First-principles data

According to HSE06, O vacancy near the amorphous HfO$_2$/amorphous Al$_2$O$_3$ interface (at a depth of 0.1 Å in amorphous Al$_2$O$_3$ from interface 1, with 1 Al and 2 Hf nearest neighbors) (remark: one site in one model; one charge is only metastable; the glass itself may hold the carrier; the defect moves or rebonds away from this site; a nearby site is lower; a lower state of another sort isn't counted; a lower structure may be missing; this method missed its lab check) has a transition level above valence band of amorphous HfO2 (+2/+1) of 5.86 eV, a transition level below conduction band of amorphous HfO2 (+2/+1) of -0.31 eV, a transition level above valence band of amorphous Al2O3 (+2/+1) of 6.01 eV and a transition level below conduction band of amorphous Al2O3 (+2/+1) of -0.57 eV.

According to r2SCAN + Landauer transport, W substituting for Ru at the Σ9 (221)[1-10] symmetric tilt grain boundary in CsCl-type RuAl (1.25 solute atoms per nm²) (remark: this method missed its lab check on pure metals' clean boundaries; may not be converged) has a specific resistance added to the clean boundary's of 0.313 fΩ m², a specific resistance of 1.16 fΩ m², a mean electron reflection probability of 61.6 % and a Landauer conductance per area of 0.5294 ×10¹⁵ S/m².